According to TM, Y2AgAu3In2 (space group P-4m2) has a V/N of 20.5 Å3/atom.